{"formula": "ZnO (wurtzite), Mn content 8.33% of cation sites", "case": "0 GPa, Zn44Mn4O48 quasirandom supercell, single configuration", "xc": "HSE06 hybrid DFT", "remark": "this method missed its lab check", "theoretical electronic band gap (counting any defect levels) [eV]": 1.64}
{"formula": "layer of NO adsorbed on the silicon/titanium-terminated (131) face of TiSi2 in the C54 structure (indexed with a < b < c)", "case": "supercell area of 1.11 nm²", "xc": "r2SCAN+rVV10//rev-vdW-DF2", "remark": "not checked against measurements", "integral adsorption energy per adsorbate at 0.9 nm⁻² (negative if bound) [eV]": -3.80, "integral adsorption energy per adsorbate at 3.6 nm⁻² (negative if bound) [eV]": -3.41, "integral adsorption energy per adsorbate at 5.4 nm⁻² (negative if bound) [eV]": -3.02, "integral adsorption energy per adsorbate at 10.9 nm⁻² (negative if bound) [eV]": -2.26}
{"formula": "diamond-cubic Ge", "sg": "Fd-3m", "case": "Pt on Ge's site, net spin 1 μB at charge -1 and 0 μB at charge -2", "xc": "HSE06 hybrid DFT", "remark": "the spin is unsure; the carrier changes its orbital on the way; from an extrapolated curve; such barriers missed their lab check, and real ones can be far lower", "hole capture barrier Eb (classical, CCD, initial charge state q = -2) [eV]": 0.51}
{"formula": "Al(N(CH3)2)F2(ad) dissociation to Al(N(CH3)2)F(ad) + F(ad) over Al3Ti(110) (Al termination)", "xc": "harmonic transition-state theory on RPBE//rev-vdW-DF2", "lg(k_fwd/s⁻¹) at 200 °C": 7.2, "lg(k_fwd/s⁻¹) at 300 °C": 8.3, "lg(k_fwd/s⁻¹) at 400 °C": 9.0, "log10 of the reverse rate coefficient in s⁻¹ per surface site at 300 °C, for unit coverages of the reacting species": 11.7, "log10 of the reactive sticking coefficient at 300 °C": 0.0}
{"formula": "polar o-ZrO2 with 6.25% of the cations replaced by Y and 1.56% of the O sites left vacant as compensation", "case": "(111) film with εxx = εyy = -1% in the film plane, one Zr30Y2O63 SQS supercell, all polar units switched together via the tetragonal phase", "xc": "DFT-LDA", "remark": "not checked against measurements", "ΔEsw (switching barrier) [meV per formula unit]": 27.2, "E_reversed − E_initial (dopants fixed in place) [meV per formula unit]": 13.8, "half the switched polarization along c [μC cm⁻²]": 51.5}
{"formula": "cubic diamond (carbon)", "case": "substitutional manganese, q = +1, S = 2/2, without phonon–carrier scattering, n_def = 1×10²⁰ cm⁻³", "xc": "HSE06 (partly with r2SCAN force constants) + T-matrix and Boltzmann transport", "remark": "the same calculation in r2SCAN missed its lab check on dopants that give free carriers; leaves out scattering by the defect's spin or reorientation; from a small supercell, whose images affect the defect strongly", "reduction in lattice thermal conductivity at 300 K [%]": 76, "additional thermal resistivity at 300 K [m K/kW]": 1.2}
{"formula": "vacancy left by removing one Si atom from the Sc/Si-terminated (010) surface of CrB-type ScSi", "case": "bulk-terminated, minimum-surface-energy termination", "xc": "r2SCAN meta-GGA", "remark": "not checked against measurements; uses lower magnetic states in which it wasn't relaxed", "jump attempt frequency across [001] in Vineyard's harmonic transition state theory [THz]": 75, "imaginary frequency of the transition state across [001] (absolute value) [THz]": 3.2}
{"formula": "pristine rhodium (111) substrate", "case": "Cl atom (in Cl5W; bonded to W, and to Rh of the surface; one of 3 alike) of reacted WCl6 (split into Cl5W (on Rh) and Cl (on Rh)), coverage 1.01 × 10¹⁴ cm⁻²", "xc": "r2SCAN on r2SCAN+rVV10 geometries", "remark": "other products may be lower", "ground-state QTAIM charge of Cl [e]": -0.44, "Bader charge of Cl with the core hole (hole charge included) [e]": 0.00, "gain in QTAIM electron population of the adsorbate due to the core hole (exaggerates the charge transfer)": 0.78, "range (max − min) of Cl 2p3/2 shifts over like atoms in the initial-state approximation [eV]": 0.33}